r2SCAN ΔSCF on r2SCAN+rVV10 geometries run on OSiMe3- and OH-terminated amorphous SiO2 (2.1 and 2.1 per nm², respectively), C atom (in C11H20O2; bonded to O and 2 C, and to C of the surface) of reacted 2,2,6,6-tetramethyl-3,5-heptanedione (enol) (turned into C12H23O2 (with CH3 from the slab, on Si)), areal coverage of 0.69 per square nanometer (remark: not checked against measurements; one small patch, and a learned potential made the glass; the surface is metastable, as it has a lower form; other products may be lower) finished: core-level C 1s binding-energy shift (relative to C bonded to O and 2 C in gaseous Hthd, 1.25, 1.43 and 1.53 Å from its heavy neighbours) = -1.21 eV, initial-state part of the C 1s shift (relative to C bonded to O and 2 C in gaseous Hthd, 1.25, 1.43 and 1.53 Å from its heavy neighbours) = -0.51 eV, final-state (screening) part of the C 1s shift (relative to C bonded to O and 2 C in gaseous Hthd, 1.25, 1.43 and 1.53 Å from its heavy neighbours) = -0.70 eV
HSE06 ΔSCF on r2SCAN+rVV10 geometries run on clean monoclinic HfO2(001) surface, C atom (bonded to 3 H and Si; one of 3 alike) of intact adsorbed SiMe3Cl, areal coverage of 0.95 per square nanometer (remark: not checked against measurements; the surface is metastable, as it has a lower form; at best metastable, as a reacted form is lower; a bond of the surface opens) finished: ΔEB(C 1s) relative to C bound to one Si and 3 H in gaseous (CH3)3SiCl = 0.25 eV
HSE06 ΔSCF on r2SCAN+rVV10 geometries run on bare (11-20) face of 4H-SiC, C atom (bonded to H and 2 C; one of 2 alike) of intact adsorbed pyridine, areal coverage of 0.93 per square nanometer (remark: not checked against measurements) finished: C 1s core-electron binding-energy shift relative to C bonded to H and 2 C in pyridine vapor, mean over 2 such atoms = -1.67 eV